DFT results

Calculations on the (010) surface of SnSi6C (space group Cm) (5.5 Å film) with TPSS yield an electron affinity of 4.72 eV. With r²SCAN+D3(BJ), we obtain for a 2D sheet of Zr2TaSe6 (space group R-3) (layer count 2) a nearest-neighbor distance averaged over all atoms of 2.621 Å, a height difference Δz between the highest and lowest atoms of 9.408 Å and an avg. interlayer spacing of 6.209 Å. Calculations on SbAs5S3Se6 (space group Cm) with rev-vdW-DF2 yield a formation enthalpy of -0.19 eV per atom. Calculations on a (100)-oriented surface of Nb2NiGe2 (space group C2/m) (8.6 Å slab) with r²SCAN+rVV10 yield a surface formation energy of 2.22 J/m^2. With MACE-MPA-0 (machine-learned potential), we obtain for a neutral vacancy on the phosphorus sublattice (VP) (site 3 of 4) in Ga5AlP6 (space group Pmm2) (vs. pure elements, 24 atoms/cell) a formation enthalpy of 2.68 eV. With HSE06 hybrid DFT, we obtain for a (11-20) film of SrHgO2 (about 12 Å thick, with Mg for the outermost Hg) a calculated min. direct gap of 3.586 eV. With r2SCAN meta-GGA, we obtain for a (11-20)-oriented surface of BaPtAl2 (space group R3m) (10.9 Å slab) (remark: doubtful) an electronic DOS in a window of about ±0.2 eV centered on the Fermi energy of 0.500 states/eV per atom. Calculations on Hf2PtS2TeSe3 (space group Cm) with PET-OMat-S (machine-learned potential) (remark: doubtful: it includes the strain energy of another functional's geometry) yield a formation enthalpy of -0.94 eV per atom. Calculations on a (100)-oriented surface of Rb2NiSb2 (space group Cmcm) (11.0 Å slab) with DFT-LDA (remark: doubtful: it includes the strain energy of another functional's geometry) yield a surface formation energy of 0.30 J/m^2. With r2SCAN meta-GGA, we obtain for a (110)-oriented surface of HfTiMnRh (space group P4mm) (6.5 Å slab) (remark: doubtful) an electronic DOS in a window of about ±0.2 eV centered on the Fermi energy of 0.835 states/eV per atom, a spin polarization ratio near the Fermi energy of -43.68 % and a largest atomic spin magnetic moment of 3.394 μB. With HSE06 hybrid DFT, we obtain for the (100) surface of Ta2CoSi2 (space group C2/m) (16.8 Å film) a work function φ of 4.30 eV. With HSE06 hybrid DFT, we obtain for a neutral vacancy on the hafnium sublattice (VHf) in HfRh2Ga (space group I4/mmm) (vs. pure elements, 32 atoms/cell) (remark: doubtful: it includes the strain energy of another functional's geometry) a formation enthalpy of 4.09 eV.